[revPBE+D3(BJ)] Ga6Te2SSe3 (P321) (remark: doubtful: it includes the strain energy of another functional's geometry): energy of mixing from Ga2TeSe and Ga2SSe in the P-6m2 structure = -6.542 meV/atom